First-principles data

gaseous HfHCl3⁺, doublet, cation of: trichlorohydridohafnium / ωB97X-D3(BJ) / largest chlorine–hafnium–hydrogen bond angle: 108 degrees